We ran r²SCAN+U on MoW3Tl2O12 (space group C2/m) and found that its electron density of states mass is 0.60 m_e, its effective density of conduction states at 300 K is 1.2e+19 per cm³, its distance to the next conduction band of its spin is 0.31 eV, its distance to the conduction bottom of the other spin is 0.31 eV, its hole mass is 1.5 m_e and its hole density of states mass is 1.0 m_e.